At the DFT-r2SCAN level, Sr8MgIn2 (Immm) shows an E_f of -0.2 eV/atom.

At the DFT-r2SCAN level, Pb3Zr5S (P63/mcm) shows an E_f of -0.8 eV/atom.